We ran transition-state theory on HSE06-D3(BJ)//r²SCAN+rVV10 (no better than guessing on published processes) on the initial uptake of MoCl5 after the inhibitor acetic acid (100 Pa; a full layer wherever it stays) on wurtzite CoO(0001) with 5.7 bridging OH per nm² (a model of cobalt's native oxide) versus amorphous SiO2 with 4.1 OH per nm² (p_precursor = 10 Pa) (remark: r2SCAN+rVV10 missed its lab check on sticking probabilities; first steps on ideal surfaces, not a film's selectivity; one patch of a glass that a learned potential made; the limits are for a further step that takes 1 s or no time; the slab has a lower form; this approach missed its lab check on selectivity; uptake on oxidised Co is rough) and found that its lower-bound log₁₀ uptake-rate ratio, oxidised Co/SiO2, at 250 °C is -5.7 and its upper bound on log10(r_ox-Co/r_SiO2) at 250 °C is 9.3.